First-principles data

When the PdRb2H4 (100) surface (P4_2/mnm) (film 5.8 angstroms in thickness) is calculated with r2SCAN meta-GGA, the calculated E_g^dir is 3.379 eV.

When Ag2AuS2 (I4/mmm) is calculated with vdW-DF-cx, the mean density of states in a window of roughly ±0.4 eV centred on E_F is 0.224 states/eV per atom.

We ran HSE06 hybrid DFT on the (110) surface of Mg4Au3Ga (P4/mmm) (11.6 Å film) and found that its work function φ is 4.08 eV.

We ran HSE06 hybrid DFT on a neutral Cu-site vacancy in Cu4Nb4TaSi4 (I4/m) (26-atom cell, μ_i = μ_i(pure element)) (remark: doubtful: it includes the strain energy of another functional's geometry) and found that its energy of formation is 1.41 eV.

We ran HSE06 hybrid DFT on the AlInSc2N4 (110) surface (P4/mmm) (film 6.7 angstroms in thickness) and found that its average nearest-neighbour interatomic distance is 2.086 angstrom, its distance between the top and bottom atomic planes of the slab is 4.670 angstrom and its shortest interatomic distance d_min is 1.917 angstrom.

We ran r2SCAN meta-GGA on SrTeH6 (C2/m) (remark: doubtful) and found that its harmonic mean of the directional hole effective masses is 0.610 m_e.

When BiAgCuO4 (P-1) is calculated with DFT (PBEsol), the mean density of states in a window of roughly ±0.4 eV centred on E_F is 0.465 states/eV per atom, the spin polarization near E_F is 4.45 %, the largest atomic spin magnetic moment is 0.119 μ_B and the mixing enthalpy with respect to I41/a Cu2BiO4 and I41/a Ag2BiO4 is 8.202 meV/atom.

When the IrRu3 (0001) surface (P6_3/mmc) (film 8.6 angstroms in thickness) is calculated with r2SCAN meta-GGA, the calculated energy band gap is 0.00 eV.

When Hf on the Cr site in A15 Cr3Si (1 in every 24 substituted) is calculated with r2SCAN meta-GGA, the substitutional energy is 1.07 eV.

We ran HSE06 hybrid DFT on the (100) surface of Fr2PtH2 (I4/mmm) (8.8 Å film) and found that its calculated E_g^dir is 1.548 eV.

We ran DFT (PBEsol) on SrHf3N4 (P63/mmc) and found that its mean density of states in a window of roughly ±0.4 eV centred on E_F is 0.243 states/eV per atom.

We ran r2SCAN meta-GGA on Hf substituting for Al in B2 CoAl (Pm-3m) (12.5% Hf) (remark: doubtful) and found that its net magnetic moment of the simulation cell (spin only) is 1.925 μ_B.

When Ta5CN4 (P-6m2) is calculated with SevenNet-0 (machine-learned potential), the heat of formation is -0.85 eV/atom.

We ran r2SCAN+SOC on ScY2N3 (P-3m1) and found that its harmonic mean of the directional hole effective masses is 0.392 m_e.

When Te on the Bi site in BiMgRb (P4/nmm) (1 in every 8 substituted) is calculated with HSE06 hybrid DFT, the calculated largest energy gap near the Fermi level is 0.861 eV and the calculated energy separation between the highest filled and lowest empty states is 0.000 eV.

When Zn7Sc6 (R-3m) is calculated with r2SCAN meta-GGA, the V/N is 18.1 Å3/atom.